Calculated properties

## Cs<sub>2</sub>Cu<sub>4</sub>ClF<sub>11</sub> in C2
r²SCAN results
largest altermagnetic splitting between spin-up and spin-down bands: 0.52 eV
mean altermagnetic spin-splitting energy ⟨ΔE⟩: 0.180 eV
stabilization energy of the best altermagnetic state over the best non-altermagnetic state: 13.1 meV per magnetic atom

## CsKV<sub>2</sub>Cl<sub>6</sub> (cesium potassium vanadium chloride) in Pmmn
r2SCAN+rVV10 results
largest site-resolved magnetic moment: 2.36 μB
μ<sub>0M</sub>: 0.00 T
FM stabilisation energy against the most favourable competing order: -169 meV per magnetic atom

## Cl<sub>4</sub>O<sub>3</sub> in P1
r2SCAN+D4 results
magnetization M: 0.00 Bohr magnetons per atom

## LiMgCl3 in R-3
DD-r2SCANH results
lowest direct band-to-band transition energy minus band gap in DD-r2SCANH: 0.00 eV

## U5O13 in Pbcm
r2SCAN+U results
bulk modulus B<sub>0</sub>: 146 GPa

## PbMgGe<sub>2</sub>O<sub>6</sub> in R-3
r2SCAN+rVV10 results
crystallographic density D<sub>x</sub>: 6.36 g/cm^3
energy relative to competing phases: 13 meV/atom
energy of cohesion: 5.05 eV/atom

## RbLuAgTe4 in P4/nmm
GGA-PBEsol results
crystallographic density D<sub>x</sub>: 6.97 g/cm^3
electronic density of states at the Fermi level N(E<sub>F</sub>): 0.26 per eV per atom

## UWO<sub>6</sub> (uranium tungsten oxide) in C2/c
r²SCAN results
magnetization M: 0.00 Bohr magnetons per atom

## KCoF<sub>4</sub> (potassium cobalt fluoride) in Pnma
r2SCAN+U results
magnetization M: 0.00 Bohr magnetons per atom

## Ti in Fm-3m
optB86b-vdW results
crystallographic density D<sub>x</sub>: 4.71 g/cm^3
electronic density of states at the Fermi level N(E<sub>F</sub>): 1.699 per eV per atom
experimental value: Ti (P63/mmc): density 4.5 g/cm³ (298 K)

## FeTh2BaAs6 in P2_1/m, no. 11
r²SCAN results
E<sub>f</sub>: -1.03 eV/atom

## chalcopyrite CuGaSe<sub>2</sub>
r²SCAN results
r2SCAN-calculated ε<sub>inf</sub>: 9.61
experimental value: electronic permittivity 7.3 (chalcopyrite, from refractive index squared)